| Formula | Symmetry | Method | Optical absorption edge at 1 μm⁻¹ (direct transitions only) [eV] | Theoretical optical absorption onset relative to E_g [eV] | Optical absorption edge at 10 μm⁻¹ (direct transitions only) [eV] | Optical absorption coefficient for vertical transitions at a wavelength of 589 nm [per μm] | Ideal solar cell efficiency for a 0.5 μm thick absorber with direct absorption only [%] |
|---|---|---|---|---|---|---|---|
| tetragonal CsNa2Cd2F7 | I4/mmm | r²SCAN shifted to the HSE06 gap | 6.90 | 1.39 | 7.30 | 0.00 | 0.0 |